Within scalar-relativistic ωB97M-V, an isolated pair of neutral P and Br atoms (lowest electronic state found, relative to the separate atoms) (remark: not checked against measurements) is found to have a pair potential V(r) at r = 1.8 Å of -0.928 eV and a pair potential V(r) at r = 2 Å of -2.617 eV.
Within HSE06 on r2SCAN geometries, an O atom (bonded to 2 In and 1 Ga; 3.15 Å from the defect) at an O vacancy holding two H (charge +2; as one H on metal and a hydroxyl; the missing O was bonded to 3 In and 1 Zn; nearest metals In at 2.1 Å, In at 2.1 Å, In at 2.6 Å, Zn at 2.7 Å and In at 3.6 Å) in amorphous In-Ga-Zn oxide (In:Ga:Zn = 5:1:3) (remark: such values missed their lab check; a learned potential made the glass; includes a lasting rearrangement of the glass) is found to have a ¹⁷O C_Q of 5.34 MHz.
Within rev-vdW-DF2 on r2SCAN+rVV10 geometries, the reaction Si-O + CH3OH → Si-OCH3 + H-O of one molecule with one Si-O bond in OSG (SiCOH) with two methyl groups per three Si atoms (modeled as Si$_{27}$C$_{18}$O$_{45}$H$_{54}$) (for cleavage of one 1.63 Å bond selected for a low transition-state energy, where the attacked Si has 4 O neighbors and the departing O has 2 Si neighbors, with an Si–O–Si angle of 134°) (remark: the same calculation in r2SCAN+rVV10 missed its lab check on reaction energies; the glass is a bond-switching model) is found to have an overall reaction energy from the free gas molecule and guest-free glass to the product (negative if downhill) of -0.46 eV.
Within ωB97M-V/SMD//B3LYP-D4, the first intermediate in the aqueous cleavage of the Si-N bond of SiF3-NHSiH3 (a cluster model of silicon nitride) by acid hydrolysis with H3O⁺ (3 further explicit waters, etchant at 1 mol/L, associative path; at this point: adduct) is found to have a WBI of the Si–N bond to the leaving group of 0.76, a net atomic charge of the silicon centre from intrinsic atomic orbitals of 1.99 e, an IAO charge q(N) of the leaving atom of -1.18 e and a Wiberg bond index of the newly formed Si–O bond of 0.38.
Within r2SCAN+rVV10, TiO$_2$ (anatase, 8 f.u.) with 2 of the Ti sites occupied by La and 1 of the O sites vacant (relaxed to zero stress, lowest-energy configuration sampled, SG P1, axes as in ideal anatase, a ≤ b) (remark: not checked against measurements; the anatase cell is probably only metastable; the anatase cell is partly reconstructed; an anion lies between two sites, so this means little; includes local shifts around the defects) is found to have an average Ti polar off-centering along a of 0.001 Å, a mean polar off-centring of titanium along the b axis of 0.099 Å, an average polar shift of Ti in the c direction of 0.145 Å and an ionic dipole moment per unit volume from formal charges of 26.1 μC/cm².
Within r2SCAN+rVV10, the reaction Si-C + H2O → Si-OH + H-C of one molecule with one Si-C bond in H-containing amorphous SiBCN (8 at.% H, simulated as Si$_{28}$B$_{24}$N$_{54}$C$_8$H$_{10}$) (for a representative 2.01 Å bond between the Si under attack (bound to 2 N, 2 C) and the leaving-group C (bound to 4 Si, at 91°, 115° and 117° to the bond)) (remark: barely checked against measurements; the glass is a bond-switching model; this glass's gap and easiest reactions may be those of defects; probably about 0.2 eV too low, to judge by coupled cluster on molecules) is found to have a ΔE‡ (relative to the separated gas molecule and glass) of 3.88 eV and a reaction barrier measured from the molecule's most stable state beside the bond of 0.09 eV.
H2 adsorbed on a full inhibitor layer of (diethylamino)trimethylsilane (bound by SiMe3(NEt2) + H* → SiC3H9* + C4H11N; 2.8 per nm²) on OH-terminated amorphous SiO$_2$ (4.1 OH nm⁻²) (simulation cell cross-section 1.45 nm²) was studied in transition-state theory on optB88-vdW//r2SCAN+rVV10 (remark: r2SCAN+rVV10 missed its lab check on layers' densities and losses; one patch of a glass that a learned potential made; the slab has a lower form), where its decadic logarithm of the molecular desorption rate constant in s⁻¹ at 150 °C equals 11.5, its decadic logarithm of the molecular desorption rate constant in s⁻¹ at 250 °C equals 11.5, its decadic logarithm of the molecular desorption rate constant in s⁻¹ at 350 °C equals 11.4 and its decadic logarithm of the molecular desorption rate constant in s⁻¹ at 450 °C equals 11.3.
Within DFT (PBEsol), the open step edge parallel to [11-2] between (111) terraces of CoSi$_2$ (fluorite phase, stoichiometric monolayer step from vicinal (375), unreconstructed 9.4 Å terraces topped by an intact Si-Co-Si triple layer, edge termination ranked second in stability by PBEsol at the middle of the chemical potential range, its most undercoordinated atom Si with 5 neighbors) (remark: the same calculation in r2SCAN+rVV10 missed its lab check) is found to have a step formation energy E$_{step}$ per unit cell along the step of 1837 meV and a step formation energy β per unit length of 282.2 meV/Å.
Within scalar-relativistic MP2, a neutral Be atom interacting with a neutral Na atom in vacuum (lowest electronic state found, relative to the separated-atom limit) (remark: not checked against measurements) is found to have a pair potential V(r) at r = 1.2 Å of 8.964 eV, a pair potential V(r) at r = 1.3 Å of 7.068 eV, a pair potential V(r) at r = 1.4 Å of 5.640 eV, a pair potential V(r) at r = 1.5 Å of 4.503 eV, a pair potential V(r) at r = 1.6 Å of 3.573 eV and a pair potential V(r) at r = 1.8 Å of 2.201 eV.
Al–O bond cleavage in the aluminum silicate cluster model [Al(OH)$_3$–OSi(OH)$_3$]⁻ by aqueous HF (3 additional explicit water molecules, 1 M etchant, pathway in which the metal first binds the incoming group) was studied in PBE0-D3(BJ)/SMD//B3LYP-D4 (remark: this method missed its lab check; includes the metal's uptake of water; the metal may hold too few waters; forms with a further bridge, which can be much lower, were left out), where its free energy of the pre-reaction complex with respect to the isolated reactants at 25 °C equals -11.7 kJ/mol, its ΔG of TS1 for Al-F bond formation at 25 °C with respect to the separate reactants equals 26.2 kJ/mol, its ΔG(INT1) at 25 °C relative to separated reactants (scissile bond intact, incoming non-water ligand coordinated to the metal) equals -43.8 kJ/mol, its ΔG‡ of TS2 (2 H transfers) measured from the separated reactants at 25 °C equals 21.0 kJ/mol, its free energy of intermediate 2, with the bond unbroken and a new non-aqua ligand on the metal centre, relative to the isolated reactants at 25 °C equals 2.5 kJ/mol and its Gibbs free energy of the product complex relative to the separated reactants at 25 °C equals -23.7 kJ/mol.
An O atom (bonded to 2 In, 1 Ga and 1 Zn; 3.52 Å from the defect) at an O vacancy (charge 0; the missing O was bonded to 3 In and 1 Ga; nearest metals In at 1.5 Å, In at 2.1 Å, In at 2.4 Å, Ga at 2.8 Å and In at 3.7 Å) in InGaZnO$_4$ quenched into the amorphous state at 270 K ps⁻¹ was studied in HSE06 on r2SCAN geometries (remark: such values missed their lab check; a learned potential made the glass), where its ¹⁷O C_Q equals 5.07 MHz.
An In atom (bonded to 6 O; 3.49 Å from the defect) at interstitial H (charge -1; as H on metal; nearest metals In at 1.9 Å, In at 2.0 Å, In at 3.2 Å, In at 3.4 Å and In at 3.5 Å) in amorphous In-Ga oxide (In:Ga = 3:1) was studied in LAK on r2SCAN geometries (remark: such values missed their lab check, which had only other elements; a learned potential made the glass; usually not the lowest form at this charge), where its ¹¹⁵In NQCC (C_Q) equals 140 MHz.
Within transition-state theory on rev-vdW-DF2//r2SCAN+rVV10, the reaction Ru(tmm)(CO)3 → C7H5O3Ru* + H* (by C-H scission, and then H2O leaves to the gas; Ru(tmm)(CO)3 = tricarbonyl(trimethylenemethane)ruthenium) at a full inhibitor layer of acetylacetone (enol) (bound by Hacac + OH* → C5H7O2* + H2O; 2.8 per nm²) on wurtzite-type CoO(0001) surface with a bridging OH coverage of 5.7 nm⁻² (model of the native oxide of Co) (lateral cell area 1.40 nm², under 10 Pa of gas) (remark: not checked against measurements; this method nearly closes the oxide's gap; with estimated vibrations) is found to have a base-10 logarithm of the per-site net rate in s⁻¹ at 150 °C, assuming no competing reactions of -23.1, a base-10 logarithm of the per-site net rate in s⁻¹ at 250 °C, assuming no competing reactions of -18.1 and a base-10 logarithm of the per-site net rate in s⁻¹ at 350 °C, assuming no competing reactions of -14.8.
a stack of α-In2Se3 (fourfold side down), α-In2Se3 (fourfold side up) and α-In2Se3 (fourfold side down) (bottom to top) in AbBcA BaCcB CaAbC stacking (bottom-up stacking notation, uppercase anions) was studied in rev-vdW-DF2 with spin-orbit coupling (remark: not checked against measurements), where its layer-resolved CBM weight (layer 2, numbered bottom to top) equals 41 % and its layer-resolved CBM weight (layer 3, numbered bottom to top) equals 40 %.
The model's 4 O atoms bonded to two Zn, one Ga and one In in the amorphous InGaZnO4 in a stack of amorphous HfO2 on amorphous InGaZnO4 was studied in PBEsol on HSE06 geometries (remark: atoms' shifts narrowly missed their lab check; one small model of the interface), where its average initial-state oxygen 1s core-level binding energy shift with respect to the mean line position within the amorphous InGaZnO$_4$ equals 0.00 eV, its lowest initial-state shift ΔE$_B$ of the O 1s level relative to its mean in the interior of the amorphous InGaZnO$_4$ equals -0.31 eV and its max. initial-state O 1s BE shift (vs. mean BE inside the a-InGaZnO$_4$) equals 0.22 eV.
Within ωB97M(2)//PBE0-D3(BJ), the gas-phase reaction Y(SiMe3)3 → Y(SiMe3)2 + SiMe3 (remark: not checked against measurements) is found to have a bond-breaking enthalpy at 298 K of 221.4 kJ/mol.